DFT results

r2SCAN meta-GGA gives Co3IrAl4 (#47) a lattice parameter along the a axis of 2.894 Å, a length of lattice vector b of 4.061 Å, a unit cell dimension c of 8.096 Å, a volumetric mass density of 8.325 g/cm3, an average nearest-neighbor distance ⟨dNN⟩ of 2.454 Å and an average bond length from Al to its 8 closest atoms of 2.491 Å. GGA-PBEsol predicts that Co4Ni5Cu (Cm) has a lattice parameter along the a axis of 15.10 Å, a length of lattice vector b of 2.452 Å, a unit cell dimension c of 5.863 Å, a volumetric mass density of 9.386 g/cm3, an average nearest-neighbor distance ⟨dNN⟩ of 2.422 Å and a β (conventional cell) of 104.9 deg. r²SCAN+D3(BJ) predicts that ScSbSe2Te (#1) has a lattice parameter along the a axis of 3.967 Å, a length of lattice vector b of 7.185 Å and a unit cell dimension c of 10.15 Å. r2SCAN meta-GGA gives Y incorporated on the Pd sublattice in C11b Ti2Pd (1 in 9) a lattice parameter along the a axis of 3.165 Å, a unit cell dimension c of 9.782 Å, an average bond length at the dopant site (8 nearest neighbors) of 2.857 Å and a ΔV/V (per-atom volumes) of 2.510 %. r2SCAN meta-GGA predicts that Ru incorporated on the Cr sublattice in CrIr3 (#221) (1 in 8) has a lattice parameter along the a axis of 3.810 Å, an average bond length at the dopant site (12 nearest neighbors) of 2.693 Å and a ΔV/V (per-atom volumes) of 0.326 %. HSE06 hybrid DFT predicts that ZnSiP2 (#43) has a lattice parameter along the a axis of 7.635 Å, a length of lattice vector b of 7.636 Å, a unit cell dimension c of 10.46 Å, a volumetric mass density of 3.387 g/cm3, an average nearest-neighbor distance ⟨dNN⟩ of 2.283 Å and an average bond length from Si to its 4 closest atoms of 2.251 Å. Measurements on ZnSiP2 (I-42d) find a density of 3.39 g/cm³ (X-ray). r2SCAN meta-GGA gives V4MoCr3 (Pmmm) a lattice parameter along the a axis of 2.945 Å, a length of lattice vector b of 4.182 Å and a unit cell dimension c of 8.257 Å. r2SCAN meta-GGA predicts that F incorporated on the O sublattice (site 3 of 4) in BaSc2HfO6 (#26) (4.17% F) has a lattice parameter along the a axis of 8.252 Å, a length of lattice vector b of 5.413 Å, a unit cell dimension c of 5.688 Å, an average bond length at the dopant site (2 nearest neighbors) of 2.332 Å and a ΔV/V (per-atom volumes) of 0.700 %.